First-principles data

HSE06 predicts that Na3As-type Na3P has a calculated band-gap energy of 1.16 eV.